First-principles data

At the Boltzmann equation in r2SCAN+rVV10 level, ZnGa₃HfN₅ (#160) (temperature: 300) shows a direction-averaged lattice thermal conductivity κL at room temperature from dispersion-corrected r2SCAN of 23.7 W/m·K, a minimum over directions of the lattice thermal conductivity κl at room temperature from r2SCAN Boltzmann transport of 11.33 W/m·K, a max-to-min anisotropy ratio of the phonon thermal conductivity at room temperature from r²SCAN BTE calculations of 2.63, a mean relative phonon linewidth at room temperature (BTE, r2SCAN) of 1.24 % and an off-diagonal share of the lattice thermal conductivity at room temperature from r2SCAN Boltzmann transport of 0.69 %. At the Boltzmann equation in r2SCAN+rVV10 level, CdGa₂GeAs₄ (#121) (temperature: 300) shows a direction-averaged lattice thermal conductivity κL at room temperature from dispersion-corrected r2SCAN of 12.8 W/m·K, a minimum over directions of the lattice thermal conductivity κl at room temperature from r2SCAN Boltzmann transport of 12.13 W/m·K, a max-to-min anisotropy ratio of the phonon thermal conductivity at room temperature from r²SCAN BTE calculations of 1.09, a mean relative phonon linewidth at room temperature (BTE, r2SCAN) of 0.84 % and an off-diagonal share of the lattice thermal conductivity at room temperature from r2SCAN Boltzmann transport of 0.88 %. According to Boltzmann equation in r2SCAN+rVV10, ZnGa₄P₄S (#160) (temperature: 300) has a direction-averaged lattice thermal conductivity κL at room temperature from dispersion-corrected r2SCAN of 37.8 W/m·K, a minimum over directions of the lattice thermal conductivity κl at room temperature from r2SCAN Boltzmann transport of 34.27 W/m·K, a max-to-min anisotropy ratio of the phonon thermal conductivity at room temperature from r²SCAN BTE calculations of 1.16, a mean relative phonon linewidth at room temperature (BTE, r2SCAN) of 0.78 % and an off-diagonal share of the lattice thermal conductivity at room temperature from r2SCAN Boltzmann transport of 0.41 %. At the Boltzmann equation in r2SCAN+rVV10 level, WO₃ (#62) (temperature: 300) shows a direction-averaged lattice thermal conductivity κL at room temperature from dispersion-corrected r2SCAN of 11.0 W/m·K, a minimum over directions of the lattice thermal conductivity κl at room temperature from r2SCAN Boltzmann transport of 2.50 W/m·K, a max-to-min anisotropy ratio of the phonon thermal conductivity at room temperature from r²SCAN BTE calculations of 6.52, a mean relative phonon linewidth at room temperature (BTE, r2SCAN) of 2.03 % and an off-diagonal share of the lattice thermal conductivity at room temperature from r2SCAN Boltzmann transport of 3.21 %. At the Boltzmann equation in r2SCAN+rVV10 level, KTlGa₂Te₃ (#10) (temperature: 300) shows a direction-averaged lattice thermal conductivity κL at room temperature from dispersion-corrected r2SCAN of 0.35 W/m·K, a minimum over directions of the lattice thermal conductivity κl at room temperature from r2SCAN Boltzmann transport of 0.31 W/m·K, a max-to-min anisotropy ratio of the phonon thermal conductivity at room temperature from r²SCAN BTE calculations of 1.40, a mean relative phonon linewidth at room temperature (BTE, r2SCAN) of 5.04 % and an off-diagonal share of the lattice thermal conductivity at room temperature from r2SCAN Boltzmann transport of 40.51 %. According to Boltzmann equation in r2SCAN+rVV10, CaCo2GeO6 (R-3) (temperature: 300) has a direction-averaged lattice thermal conductivity κL at room temperature from dispersion-corrected r2SCAN of 25.4 W/m·K, a minimum over directions of the lattice thermal conductivity κl at room temperature from r2SCAN Boltzmann transport of 8.16 W/m·K, a max-to-min anisotropy ratio of the phonon thermal conductivity at room temperature from r²SCAN BTE calculations of 4.17, a mean relative phonon linewidth at room temperature (BTE, r2SCAN) of 0.60 % and an off-diagonal share of the lattice thermal conductivity at room temperature from r2SCAN Boltzmann transport of 0.85 %. According to Boltzmann equation in r2SCAN+rVV10, ZnAl₂GeSb₄ (#121) (temperature: 300) has a direction-averaged lattice thermal conductivity κL at room temperature from dispersion-corrected r2SCAN of 26.5 W/m·K, a minimum over directions of the lattice thermal conductivity κl at room temperature from r2SCAN Boltzmann transport of 26.10 W/m·K, a max-to-min anisotropy ratio of the phonon thermal conductivity at room temperature from r²SCAN BTE calculations of 1.02, a mean relative phonon linewidth at room temperature (BTE, r2SCAN) of 0.54 % and an off-diagonal share of the lattice thermal conductivity at room temperature from r2SCAN Boltzmann transport of 0.26 %. In experiments on SiC (6H, P63mc), the thermal conductivity is 4.9 W/(cm K) (298 K). According to Boltzmann equation in r2SCAN+rVV10, 2H-SiC (temperature: 300) has a direction-averaged lattice thermal conductivity κL at room temperature from dispersion-corrected r2SCAN of 492.0 W/m·K, a minimum over directions of the lattice thermal conductivity κl at room temperature from r2SCAN Boltzmann transport of 442.88 W/m·K, a max-to-min anisotropy ratio of the phonon thermal conductivity at room temperature from r²SCAN BTE calculations of 1.17, a mean relative phonon linewidth at room temperature (BTE, r2SCAN) of 0.13 % and an off-diagonal share of the lattice thermal conductivity at room temperature from r2SCAN Boltzmann transport of 0.01 %.